Computed values

1. HfZrRu2N4 (P3m1): PBEsol+DMFT largest screened d-shell local moment in the paramagnetic phase 0.118 μB, largest instantaneous d-shell moment m_inst 1.604 μB, quasiparticle mass renormalisation 1.120
2. AlIn3Mn6Sn2Zr (P-6m2, #187), no spin: optB88-vdW mean density of states in a window of roughly ±0.4 eV centred on EF 1.498 states/eV per atom